Calculated properties

formula & space group & system & theory & remark & maximum zone-center phonon frequency (no LO-TO splitting) [cm^-1] \\
\hline
CsSnH2Br & Cm & - & PET-MAD-S 1.6 (machine-learned potential) & without LO-TO splitting & 1617 \\
BaIn$_{2}$Ga$_{2}$ & I4/mmm & - & r²SCAN & without LO-TO splitting & 208 \\
VS$_{2}$IBr & P-1 & cell parameters taken from NbS$_{2}$IBr & r2SCAN+D3(BJ) & without LO-TO splitting & 607 \\
Sn$_{2}$SiSe$_{6}$ & R-3 & cell parameters taken from Sn$_{2}$GeSe$_{6}$ & rVV10 & without LO-TO splitting & 304 \\